Calculated properties

Q: What does r²SCAN give for KHf6N8 (space group P2/m)?
A: The surface energy γ of the lowest-energy face in its most stable termination is 0.34 J/m^2.

Q: What does r²SCAN give for Ti<sub>10</sub>Si<sub>3</sub>B<sub>17</sub> (space group Imma, orthorhombic)?
A: The surface energy γ of the lowest-energy face in its most stable termination is 0.81 J/m^2, the work function of the most stable termination of the lowest-energy surface is 4.73 eV and the Si fraction of the lowest-energy surface in top view is 92 %.

Q: What does r2SCAN+D4 give for KLa<sub>7</sub>Pt<sub>2</sub>Rh<sub>2</sub>Te<sub>6</sub> (space group P-3m1, trigonal)?
A: The surface energy γ of the lowest-energy face in its most stable termination is 0.48 J/m^2 and the work function of the most stable termination of the lowest-energy surface is 1.14 eV.

Task: estimate the r²SCAN result for SrZr2Ga2O (space group Pmmn).
Answer: surface energy γ of the lowest-energy face in its most stable termination 0.34 J/m^2 and work function of the most stable termination of the lowest-energy surface 3.00 eV

Q: What does r²SCAN give for TiTa11WSi3B14 (space group Pmmn)?
A: The surface energy γ of the lowest-energy face in its most stable termination is 2.44 J/m^2, the work function of the most stable termination of the lowest-energy surface is 5.07 eV and the Si fraction of the lowest-energy surface in top view is 88 %.

Task: estimate the r²SCAN result for Ac<sub>2</sub>GaN<sub>2</sub> (space group Cmcm, orthorhombic).
Answer: surface energy γ of the lowest-energy face in its most stable termination 0.61 J/m^2 and work function of the most stable termination of the lowest-energy surface 1.61 eV

Q: What does r2SCAN+rVV10 give for Y2GaS (space group Cmcm)?
A: The surface energy γ of the lowest-energy face in its most stable termination is 0.91 J/m^2 and the work function of the most stable termination of the lowest-energy surface is 2.85 eV.

Task: estimate the r2SCAN+rVV10 result for Sr<sub>2</sub>YS<sub>3</sub> (space group P6<sub>3</sub>/mmc, hexagonal).
Answer: surface energy γ of the lowest-energy face in its most stable termination 0.75 J/m^2 and work function of the most stable termination of the lowest-energy surface 2.52 eV